{"formula": "La₃WN₅", "sg": "I4/mcm, No. 140", "xc": "HSE06 hybrid DFT", "calculated minimum direct energy gap [eV]": 1.64}
{"formula": "MoNiAs2", "sg": "P21/m", "xc": "r2SCAN meta-GGA", "formation energy from the elements [eV atom⁻¹]": -0.28}